{"formula": "In₂Ga₂ZnCuO₈", "sg": "Pm", "case": "under uniaxial strain of -1% in the [010] direction", "xc": "HSE06", "calculated band gap E_g [eV]": 1.9}
{"formula": "CuS", "sg": "P6₃mc", "xc": "PBEsol", "E_f [eV/atom]": -0.2, "observed": "CuS (hexagonal, P63/mmc): formation enthalpy = -52.3 kJ/mol, or -0.271 eV/atom (298 K)"}
{"formula": "BaMnNiAs2", "sg": "I-4m2", "case": "spins parallel", "xc": "r2SCAN", "total magnetic moment per atom [μB per atom]": 0.6}
{"formula": "TaFe4Zn", "sg": "F-43m", "xc": "PBEsol", "volume per atom [Å3/atom]": 12}